Simulation summary

crystal	space group	method	volume [Å³ per atom]
CoRuGeSi	Pmn21	SevenNet-0 (machine-learned potential)	13.5